Ir2GaBi (P-6m2); PBE; atomic volume 19.4 Å3/atom
orthorhombic YReIr2Si2 (Cmmm); PBE; formation energy per atom -0.66 eV atom⁻¹
K2PbPBr (Cmmm); r2SCAN; atomic volume 35.6 Å3/atom
Cd2MnZnTe4 (Cm), +3% uniaxial strain along [100]; PBEsol; maximum local spin moment 4.214 Bohr magnetons; E_strained − E_unstrained 4.430 meV/atom; uniaxial stress (tension positive) 1.545 GPa
monoclinic Hf3Zr3SiC2N3 (Cm), +0.8% biaxial strain in the (001) plane; PBEsol; atomic volume 13.2 Å3/atom
trigonal Sc2InN3 (P-3m1), +2% biaxial strain in the (10-10) plane, other dimensions held; r2SCAN+D3(BJ); one-third of the trace of the high-frequency dielectric tensor 8.632; directionally averaged long-wavelength refractive index 2.938
orthorhombic Ba3HfTi2O9 (Cmm2); PBEsol; calculated min. direct gap 2.442 eV
hexagonal Ta4Pt3Ni9 (P-6m2); PBE; maximum local spin moment 0.000 Bohr magnetons